With GGA-PBEsol, we obtain for a neutral Sb-on-Co antisite (4-fold site) in MgCo6SbAs3 (P-6m2) (33-atom cell) a density of states within about 0.4 eV of the Fermi energy of 0.713 states/eV per atom, a net spin magnetic moment per cell of 0.000 μB, a maximum atom-resolved spin moment of 0.000 μB and a spin polarization near E_F of -5.56 %.
With PET-MAD-S 1.6 (machine-learned potential), we obtain for CaRuCuSi₂(100) (I4̄m2) (6.0 Å film) a γ_surf of 1.54 J/m^2.
With r2SCAN+D3(BJ), we obtain for the neutral W_Ta defect (14-fold site) in Ta₂NbW₄ (Cm) (28-atom cell, from the pure elements) a ΔE_f of -0.17 eV.
With HSE, we obtain for SrIn₂P₂(112̄0) (R3̄m) (8.2 Å film) an E_vac − E_CBM of 2.77 eV.
With HSE, we obtain for the neutral Sc_Al defect in ScPt₃Al₂ (P6₃/mmc) (48-atom cell, from the pure elements) (remark: doubtful: it includes the strain energy of another functional's geometry) a ΔE_f of 0.18 eV.
Calculations on the neutral Ga_Al defect (site 3 of 3) in InGa₃Al₄As₈ (C2) (32-atom cell, from the pure elements) with LAK (remark: doubtful: it includes the strain energy of another functional's geometry) yield a ΔE_f of 0.21 eV.
With r2SCAN+rVV10, we obtain for RhIn₄(001) (P4/mmm) (12.0 Å film) a work function of 3.88 eV.
Calculations on FrCuCl₃ (C2/c) with r2SCAN+rVV10 yield a maximum atom-resolved spin moment of 0.583 μB.
With HISS, we obtain for the (100) surface of NaCd2InS4 (I-42m) (12.1 Å film) an E_vac − E_CBM of 4.20 eV.
Calculations on the Bi_Te defect (site 5 of 10) in Ta₄WTe₁₀ (Cm) (1 in 30) with rVV10 yield a substitution energy of 1.39 eV.
Calculations on Nb₄InC₂Bi (P6̄m2) with GGA-PBEsol yield a bulk modulus B_0 of 166 GPa.
Calculations on V₃Mo₂Pd (P4/mmm) with GGA-PBEsol yield a lowest zone-center optical phonon frequency (negative if imaginary) of 81.21 cm⁻¹.
Calculations on the Zr_Hf defect in HfTaB₄ (P6/mmm) (1 in 4) with AM05 (remark: doubtful: it includes the strain energy of another functional's geometry) yield a substitution energy of 0.02 eV.
Calculations on Mg₆AuGa (I4/mmm) with GGA-PBEsol (remark: without LO-TO splitting) yield a highest Γ-point phonon frequency of 256 cm⁻¹.
With BEEF-vdW, we obtain for the Re_W defect (site 2 of 3) in W₇Mo₅ (Cmmm) (1 in 14) a density of states within about 0.4 eV of the Fermi energy of 0.601 states/eV per atom.
Calculations on the (0001) surface of EuHg3 (P63/mmc) (5.0 Å film) with HSE (remark: not the ground state) yield a work function of 3.57 eV.
With HSE06+D3, we obtain for TiSn₂S₆ (P3̄1m) a calculated smallest valence-to-conduction band gap at the same k-point of 1.246 eV.
With PET-OMAD-S (machine-learned potential), we obtain for BaSrCaLaTe₄ (P2/m) a Hill-averaged shear modulus G_H of 18.91 GPa, a Young's modulus E in the Hill approximation of 48.76 GPa, a Γ-point frequency of the computational cell's topmost phonon branch of 173.8 cm⁻¹, a ΔH_mix relative to Ba₂CaLaTe₄ (P2/m) and Sr₂CaLaTe₄ (P2/m) of 3.584 meV/atom, a Poisson's ratio (Voigt–Reuss–Hill average) of 0.289 and a longitudinal sound velocity v_l (polycrystalline) of 3.431 km s⁻¹.
Calculations on the neutral V_La defect in CaMg₅La₂ (C2/m) (32-atom cell, from the pure elements) with rMS-RPBEl (remark: doubtful: it includes the strain energy of another functional's geometry) yield a ΔE_f of 1.75 eV.
With GGA-PBEsol, we obtain for the (010) surface of Ti3In2Se6 (C2/m) (5.3 Å film) a density of states within about 0.2 eV of the Fermi energy of 0.585 states/eV per atom.
Calculations on the neutral Cu_Al defect in RhPdCuAl (F4̄3m) (32-atom cell) with HSE yield a density of states within about 0.4 eV of the Fermi energy of 0.306 states/eV per atom.
Calculations on Si substituting for Al (next to 4 Al, 2 Nb and 6 Ti) in Ti5NbAl6 (Immm) (1 in 18) with TM yield a density of states within about 0.4 eV of the Fermi energy of 0.739 states/eV per atom.
With AM05, we obtain for the neutral Co_Ni defect in MgCoNi₂C (P4/mmm) (30-atom cell, from the pure elements) (remark: doubtful: it includes the strain energy of another functional's geometry) a ΔE_f of 0.15 eV.
Calculations on LaGa₃Al(100) (I4mm) (11.2 Å film) with HSE yield a calculated bandgap of 0.00 eV.
With GGA-PBEsol, we obtain for the (110) surface of Hf4CoAg (P4/mmm) (8.9 Å film) a γ_surf of 1.98 J/m^2.
With vdW-DF-C09, we obtain for a thin (010)-oriented layer of IrNiO₄ (about 12 Å thick ({110} on the underlying tetragonal axes)) a net magnetic moment μ of 0.15 μB per atom.
Calculations on the Al_Zn defect (site 2 of 2) in CdHg₂Zn₂Te₅ (P1) (1 in 6) with GGA-PBEsol (remark: doubtful: the k-mesh, or the interpolation on it, may be too coarse) yield a substitution energy of 0.60 eV.
With optB88-vdW, we obtain for ZrNb₃Al₂C₂(112̄0) (P3m1) (6.3 Å film) (remark: doubtful: it includes the strain energy of another functional's geometry) a γ_surf of 2.61 J/m^2.
With GGA-PBEsol, we obtain for the neutral V_Mg defect in MgLaSi₂ (I4₁/amd) (32-atom cell) a density of states within about 0.4 eV of the Fermi energy of 0.320 states/eV per atom.
Calculations on ZnTa₂SO₅ (P1) (middle pair) with HSE yield a calculated largest gap near E_F of 3.713 eV and a calculated energy of the lowest unoccupied state relative to the highest occupied state of 3.713 eV.
Calculations on ZrPd₂Cu (I4/mmm) with r²SCAN yield an a of 3.978 Å, a lattice parameter c of 7.834 Å, a theoretical density of 9.849 g/cm³, an average distance from each atom to its closest neighbor of 2.791 Å and a smallest interatomic separation of 2.791 Å.
With HSE, we obtain for Pb₃S₂Se(010) (C2/c) (12.7 Å film) an E_vac − E_CBM of 3.31 eV.